Computed values

Task: estimate the ωB97M-V//ωB97X-D3(BJ) result for the homogeneous gas-phase protolytic reaction between Nb(NH$_{2}$)Cl$_{4}$ and NH$_{3}$ producing Nb(NH$_{2}$)$_{2}$Cl$_{3}$ and HCl.
Answer: quantum tunnelling correction factor at 100 °C from the Eckart model for the highest transition state 1, quantum tunnelling correction factor at 200 °C from the Eckart model for the highest transition state 1, quantum tunnelling correction factor at 300 °C from the Eckart model for the highest transition state 1 and quantum tunnelling correction factor at 400 °C from the Eckart model for the highest transition state 1

Task: estimate the ωB97M-V//ωB97X-D3(BJ) result for the homogeneous gas-phase protolytic reaction between RhF$_{5}$I and HI producing RhF$_{4}$I$_{2}$ and HF.
Answer: Eckart tunneling factor at the highest transition state at 100 °C, quartet path 1, Eckart tunneling factor at the highest transition state at 200 °C, quartet path 1, Eckart tunneling factor at the highest transition state at 300 °C, quartet path 1 and Eckart tunneling factor at the highest transition state at 400 °C, quartet path 1

Task: estimate the ωB97M-V//ωB97X-D3(BJ) result for the gas-phase protolysis YCp3 + CH3OH → Y(CH3O)Cp2 + CpH.
Answer: quantum tunnelling correction factor at 100 °C from the Eckart model for the highest transition state 1, quantum tunnelling correction factor at 200 °C from the Eckart model for the highest transition state 1, quantum tunnelling correction factor at 300 °C from the Eckart model for the highest transition state 1 and quantum tunnelling correction factor at 400 °C from the Eckart model for the highest transition state 1

Task: estimate the ωB97M-V//ωB97X-D3(BJ) result for the gas-phase protolysis GeCl3OH + H2O → GeCl2(OH)2 + HCl.
Answer: quantum tunnelling correction factor at 100 °C from the Eckart model for the highest transition state 1, quantum tunnelling correction factor at 200 °C from the Eckart model for the highest transition state 1, quantum tunnelling correction factor at 300 °C from the Eckart model for the highest transition state 1 and quantum tunnelling correction factor at 400 °C from the Eckart model for the highest transition state 1

Q: What does ωB97M-V//ωB97X-D3(BJ) give for the gas-phase protolysis InClI2 + HI → InI3 + HCl?
A: The quantum tunnelling correction factor at 100 °C from the Eckart model for the highest transition state is 1, the quantum tunnelling correction factor at 200 °C from the Eckart model for the highest transition state is 1, the quantum tunnelling correction factor at 300 °C from the Eckart model for the highest transition state is 1 and the quantum tunnelling correction factor at 400 °C from the Eckart model for the highest transition state is 1.

Task: estimate the ωB97M-V//ωB97X-D3(BJ) result for the gas-phase addition reaction of MoOCl$_{4}$ with H$_{2}$S giving Mo(OH)(SH)Cl$_{4}$.
Answer: quantum tunnelling correction factor at 100 °C from the Eckart model for the highest transition state 2.2, quantum tunnelling correction factor at 200 °C from the Eckart model for the highest transition state 1.6, quantum tunnelling correction factor at 300 °C from the Eckart model for the highest transition state 1.4 and quantum tunnelling correction factor at 400 °C from the Eckart model for the highest transition state 1.3

Task: estimate the ωB97M-V//ωB97X-D3(BJ) result for the bimolecular gas-phase exchange reaction Pt(CH$_{2}$CHCH$_{2}$)$_{2}$ + SiH$_{3}$N(CH$_{3}$)$_{2}$ → Pt(CH$_{2}$CHCH$_{2}$)(N(CH$_{3}$)$_{2}$) + SiH$_{3}$CH$_{2}$CHCH$_{2}$.
Answer: quantum tunnelling correction factor at 100 °C from the Eckart model for the highest transition state 1, quantum tunnelling correction factor at 200 °C from the Eckart model for the highest transition state 1, quantum tunnelling correction factor at 300 °C from the Eckart model for the highest transition state 1 and quantum tunnelling correction factor at 400 °C from the Eckart model for the highest transition state 1

Task: estimate the ωB97M-V//ωB97X-D3(BJ) result for Cu(Me-amd)(g) + NH$_{2}$(g) → Cu(CH$_{3}$NC(CH$_{3}$)NCH$_{2}$)(g) + NH$_{3}$(g) (Me-amd: N,N'-dimethylacetamidinate).
Answer: quantum tunnelling correction factor at 100 °C from the Eckart model for the highest transition state 1, quantum tunnelling correction factor at 200 °C from the Eckart model for the highest transition state 1, quantum tunnelling correction factor at 300 °C from the Eckart model for the highest transition state 1 and quantum tunnelling correction factor at 400 °C from the Eckart model for the highest transition state 1

Task: estimate the ωB97M-V//ωB97X-D3(BJ) result for the gas-phase ligand exchange Sb(N(CH$_{3}$)$_{2}$)3 + Si$_{2}$H$_{6}$ → SbH(N(CH$_{3}$)$_{2}$)2 + CH$_{3}$N(CH$_{3}$)SiH$_{2}$SiH$_{3}$.
Answer: quantum tunnelling correction factor at 100 °C from the Eckart model for the highest transition state 1, quantum tunnelling correction factor at 200 °C from the Eckart model for the highest transition state 1, quantum tunnelling correction factor at 300 °C from the Eckart model for the highest transition state 1 and quantum tunnelling correction factor at 400 °C from the Eckart model for the highest transition state 1

Q: What does ωB97M-V//ωB97X-D3(BJ) give for the gas-phase abstraction Ir(acac)(CO)2 + O → Ir(CH3C(O)CHC(CH2)O)(CO)2 + OH (acac: acetylacetonate)?
A: The quantum tunnelling correction factor at 100 °C from the Eckart model for the highest transition state is 5.2, the quantum tunnelling correction factor at 200 °C from the Eckart model for the highest transition state is 2.8, the quantum tunnelling correction factor at 300 °C from the Eckart model for the highest transition state is 2.1 and the quantum tunnelling correction factor at 400 °C from the Eckart model for the highest transition state is 1.7.

Task: estimate the ωB97M-V//ωB97X-D3(BJ) result for the gas-phase ligand exchange Cu(dmap)2 + AlCl3 → Cu(dmap)Cl + Al(dmap)Cl2 (dmap: 1-dimethylamino-2-propoxide).
Answer: quantum tunnelling correction factor at 100 °C from the Eckart model for the highest transition state 1, quantum tunnelling correction factor at 200 °C from the Eckart model for the highest transition state 1, quantum tunnelling correction factor at 300 °C from the Eckart model for the highest transition state 1 and quantum tunnelling correction factor at 400 °C from the Eckart model for the highest transition state 1

Task: estimate the ωB97M-V//ωB97X-D3(BJ) result for the abstraction reaction VOCl$_{3}$ + CH$_{3}$ → VOCl$_{2}$ + CH$_{3}$Cl in the gas phase.
Answer: quantum tunnelling correction factor at 100 °C from the Eckart model for the highest transition state 1.2, quantum tunnelling correction factor at 200 °C from the Eckart model for the highest transition state 1.1, quantum tunnelling correction factor at 300 °C from the Eckart model for the highest transition state 1.1 and quantum tunnelling correction factor at 400 °C from the Eckart model for the highest transition state 1.1